Simulation summary

When a neutral vacant Ni site in La2 Ni2 Sn1 (space group P4/mbm, no. 127) (cell size N_atoms = 30) is calculated with MS-B86bl, the DOS within ~0.4 eV of E_F is 0.729 states/eV per atom.

When LaAg2Zn10 (space group P-1) is calculated with r²SCAN (remark: doubtful), the DOS within ~0.4 eV of E_F is 0.360 states/eV per atom.

When Al9 Mo1 Ti1 W1 (space group Fmm2, no. 42) is calculated with HSE06, the DOS within ~0.4 eV of E_F is 0.262 states/eV per atom.

When neutral B at an interstitial site in Cu13 Pd3 (space group Amm2, no. 38) (cell size N_atoms = 32) is calculated with optB88-vdW, the DOS within ~0.4 eV of E_F is 0.284 states/eV per atom.

We ran r2SCAN-L on a neutral Al-on-Ga antisite in Al6 Ga2 Ru1 (space group P31m, no. 157) (cell size N_atoms = 27) and found that its DOS within ~0.4 eV of E_F is 0.282 states/eV per atom.

When Au1 Ga4 Ge3 Sr2 (space group P4̄m2, no. 115) is calculated with optPBE-vdW, the DOS within ~0.4 eV of E_F is 0.312 states/eV per atom.

We ran SOGGA on a neutral vacant Sc site in Fe4 Sc1 Ta1 (space group F4̄3m, no. 216) (cell size N_atoms = 24) and found that its DOS within ~0.4 eV of E_F is 0.879 states/eV per atom, its degree of spin polarisation around E_F is 1.49 %, its total spin moment per cell is 24.39 μB and its largest local spin magnetic moment μ_spin is 1.987 μB.

When La3 O1 Zn1 (space group Imma, no. 74) is calculated with r2SCAN+SOC, the DOS within ~0.4 eV of E_F is 0.680 states/eV per atom.

When La2 Ni1 Zn3 (space group Pmm2, no. 25) is calculated with r²SCAN, the DOS within ~0.4 eV of E_F is 0.807 states/eV per atom.

When Ge2 Pd6 Sc1 (space group P6̄2m, no. 189) is calculated with HISS, the DOS within ~0.4 eV of E_F is 0.193 states/eV per atom.

We ran SCAN on a neutral Cr-on-vanadium antisite in Cr3 V2 (space group I4/mmm, no. 139) (cell size N_atoms = 25) and found that its DOS within ~0.4 eV of E_F is 0.672 states/eV per atom.

When Zr incorporated on the Ba sublattice in Ag1 Ba2 Mg3 (space group R3̄m, no. 166) (1-in-8 replacement) is calculated with HISS, the DOS within ~0.4 eV of E_F is 0.706 states/eV per atom.

When a neutral Sb-on-In antisite in Ca3InNSb2 (space group Immm) (35-atom cell) is calculated with PBEsol, the DOS within ~0.4 eV of E_F is 0.145 states/eV per atom.

We ran r²SCAN on In incorporated on the Ir sublattice in Ir1 Ni5 Rh2 (space group I4/mmm, no. 139) (1-in-4 replacement) and found that its DOS within ~0.4 eV of E_F is 1.141 states/eV per atom, its degree of spin polarisation around E_F is -42.36 % and its largest local spin magnetic moment μ_spin is 0.948 μB.

When Ir1 Si1 Ti1 (space group Pnma, no. 62) is calculated with TASK, the DOS within ~0.4 eV of E_F is 0.580 states/eV per atom.

When Hf3 In3 Ti2 (space group P6₃/mcm, no. 193) is calculated with r2SCAN+SOC, the DOS within ~0.4 eV of E_F is 0.943 states/eV per atom.